Computed values

AsCo3P (No. 38) by r²SCAN+rVV10 -> largest atomic moment 0.76 μB, magnetisation 0.00 T, size of the spin polarisation at Fermi level 0.00 %, lead of parallel spins over the best other order -14 meV per magnetic atom
BaCo4N2 (No. 141) by r2SCAN meta-GGA (remark: the magnetic order is undecided) -> largest atomic moment 1.83 μB, magnetisation 0.88 T, size of the spin polarisation at Fermi level 67 %, lead of parallel spins over the best other order 2 meV per magnetic atom
Al5Be20Mn3Ni2 (No. 5) by GGA-PBEsol -> largest atomic moment 1.29 μB, magnetisation 0.17 T, size of the spin polarisation at Fermi level 92 %, lead of parallel spins over the best other order 38 meV per magnetic atom
O5RuSi (No. 1) by r²SCAN+rVV10 -> largest atomic moment 1.08 μB, magnetisation 0.07 T
Al5Fe2Ge3 (No. 166) by r2SCAN meta-GGA -> largest atomic moment 1.38 μB, magnetisation 0.00 T, size of the spin polarisation at Fermi level 0.00 %, lead of parallel spins over the best other order -84 meV per magnetic atom
CrNbRuSe6 (No. 160) by r²SCAN+rVV10 (remark: the magnetic order is undecided) -> largest atomic moment 2.70 μB, magnetisation 0.00 T, size of the spin polarisation at Fermi level 0.00 %, lead of parallel spins over the best other order -1 meV per magnetic atom
Ir2AsO5 (P2/m) by r²SCAN+rVV10 -> largest atomic moment 0.20 μB, magnetisation 0.00 T, size of the spin polarisation at Fermi level 0.00 %, lead of parallel spins over the best other order -11 meV per magnetic atom
LiNiO2 (No. 15) by r²SCAN+U -> largest atomic moment 1.00 μB, magnetisation 0.00 T, lead of parallel spins over the best other order -5.5 meV per magnetic atom
Co3TiS5 (P-3m1) by r²SCAN+rVV10 (remark: the magnetic order is undecided) -> largest atomic moment 2.04 μB, magnetisation 0.00 T, size of the spin polarisation at Fermi level 0.00 %, lead of parallel spins over the best other order -52 meV per magnetic atom
Y2FeRuC2 (P42/mcm) by GGA-PBEsol -> largest atomic moment 0.96 μB, magnetisation 0.00 T, size of the spin polarisation at Fermi level 0.00 %, lead of parallel spins over the best other order -6 meV per magnetic atom
Al10Co3Fe7 (No. 10) by r2SCAN meta-GGA -> largest atomic moment 2.01 μB, magnetisation 0.00 T, size of the spin polarisation at Fermi level 0.00 %
O4RuTa (No. 109) by r2SCAN meta-GGA (remark: the magnetic order is undecided) -> largest atomic moment 0.59 μB, magnetisation 0.17 T, lead of parallel spins over the best other order 1 meV per magnetic atom
CuMn3Po4 (No. 121) by r2SCAN meta-GGA -> largest atomic moment 4.45 μB, magnetisation 0.62 T, size of the spin polarisation at Fermi level 100 %, lead of parallel spins over the best other order 31 meV per magnetic atom
Lu2MoO5 (No. 12) by r2SCAN meta-GGA (remark: the magnetic order is undecided) -> largest atomic moment 0.14 μB, magnetisation 0.04 T, size of the spin polarisation at Fermi level 42 %, lead of parallel spins over the best other order 2 meV per magnetic atom
O6RhRu2 (No. 58) by r2SCAN meta-GGA -> largest atomic moment 0.54 μB, magnetisation 0.00 T, size of the spin polarisation at Fermi level 0.00 %, lead of parallel spins over the best other order -13 meV per magnetic atom
CNb2S4Sr3 (No. 65) by r2SCAN meta-GGA -> largest atomic moment 0.49 μB, magnetisation 0.00 T, size of the spin polarisation at Fermi level 0.00 %, lead of parallel spins over the best other order -32 meV per magnetic atom
Cu3GeO9Si2 (No. 51) by r²SCAN+U -> largest atomic moment 0.74 μB, magnetisation 0.00 T, lead of parallel spins over the best other order -9 meV per magnetic atom
Co2Fe3Ga3 (No. 160) by r2SCAN meta-GGA -> largest atomic moment 2.93 μB, magnetisation 1.19 T, size of the spin polarisation at Fermi level 41 %, lead of parallel spins over the best other order 12 meV per magnetic atom
CoHfV2 (No. 8) by r2SCAN meta-GGA (remark: the magnetic order is undecided) -> largest atomic moment 1.74 μB, magnetisation 0.12 T, size of the spin polarisation at Fermi level 1 %
BiRu2O5 (P21) by r²SCAN+rVV10 -> largest atomic moment 0.36 μB, magnetisation 0.01 T, size of the spin polarisation at Fermi level 2 %
Ca7La2Sm2O9 (I4/mmm) by r2SCAN meta-GGA (remark: 4f moments left out) -> largest atomic moment 0.13 μB, magnetisation 0.04 T, size of the spin polarisation at Fermi level 54 %
Br2CsMn2Sb (No. 115) by r2SCAN meta-GGA -> largest atomic moment 4.32 μB, magnetisation 0.00 T, lead of parallel spins over the best other order -70 meV per magnetic atom
Ga2O3Pd (No. 6) by r2SCAN meta-GGA (remark: the magnetic order is undecided) -> largest atomic moment 0.28 μB, magnetisation 0.02 T, size of the spin polarisation at Fermi level 12 %, lead of parallel spins over the best other order 0.0 meV per magnetic atom
AlVO2(BO3) (Cmc21) by r²SCAN+U -> largest atomic moment 0.77 μB, magnetisation 0.00 T, lead of parallel spins over the best other order -2 meV per magnetic atom